Simulation summary

r2SCAN predicts that Cu2ZnGeSTe3 (space group Cm) has a calculated band gap of 0.00 eV.
DD-r2SCANH gives La4PdO8 (space group Cmmm) a calculated band gap of 3.39 eV.
r2SCAN+D3(BJ) predicts that RbTaI6 (space group C2/m) has a calculated band gap of 0.88 eV.
PBEsol gives MnFe11Ir4 (space group Pm-3m) (+1.6% biaxial strain in the (001) plane, other dimensions held) a calculated band gap of 0.00 eV.
vdW-DF2 gives BaNi2Si (space group R3m) a calculated band gap of 0.00 eV.
HLE16 predicts that Rb3SbO4 (space group Imm2) (with the lattice vectors of Cs3SbO4) has a calculated band gap of 3.60 eV.
HSE06@PBE predicts that AlBN2 (space group R3m) has a calculated band gap of 4.47 eV.
HSE06 gives Tl2SCl4Br2 (space group I4/mmm) (with the lattice vectors of Cs2SCl4Br2) a calculated band gap of 2.75 eV.